O interstitial in amorphous In-Zn-O (In:Zn = 1:1), at a site where it rests at charge 0 as a peroxide ion, with O bonded to Zn at 1.97 Å, In at 2.33 Å, In at 2.40 Å, and O bonded to In at 2.17 Å, Zn at 2.35 Å, In at 2.38 Å, Fermi level at the conduction band minimum, against ½O2 / HSE06 (relaxed in HSE06) (remark: a learned potential made the glass; not checked against measurements, and a related check on crystals missed; one site in one model) / defect formation energy, q = 0: 0.83 eV / defect formation energy, q = -1: 0.68 eV / defect formation energy, q = -2: -0.13 eV
P42/nmc tetragonal Hf0.5Zr0.5O2, Mg on 3.12% of cation sites, compensating O vacancies on 1.56% of O sites, clamped to the polar phase's (111) plane at +1% biaxial strain, in its own lowest orientation, one quasi-random Zr16Hf15MgO63 cell / r2SCAN+rVV10 (remark: the tetragonal cell is distorted, and is tetragonal only on average) / crystallographic density: 8.025 g cm⁻³ / ω_eff of the polar phonons: 234 1/cm